Calculated properties

According to DFT-r2SCAN, Gd2Fe12P7 (Pm) has a worst-axis ρ$_{0λ}$ of 63.1 ×10⁻¹⁶ Ω m² and a degree of spin polarization of the current of -4 %.
At the DFT-r2SCAN level, Hf$_{3}$Al (P6$_{3}$/mmc) shows a worst-axis ρ$_{0λ}$ of 42.3 ×10⁻¹⁶ Ω m².